Calculated properties

| Crystal | Case | Method | Remark | Vertical level above valence band of amorphous Al2O3 (charge 0 to -1) [eV] | Relaxation energy after the vertical transition (charge 0 to -1) [eV] | Mass-weighted displacement ΔQ between the charge states (0/-1) [amu^½ Å] |
|---|---|---|---|---|---|---|
| interstitial H near the a-Al₂O₃/a-SiO₂ interface | amorphous Al₂O₃ layer, 2.6 Å away from interface 1, bonded to 1 oxygen when the charge is +1 and to 2 aluminum when it is -1 | HSE06 | one site in one model; a metastable level; includes a wider rearrangement of the stack; the H stays a proton, with its electrons on the stack's own atoms; its depth differs with its charge; this method missed its lab check; includes rebonding | 5.87 | 3.48 | 19.5 |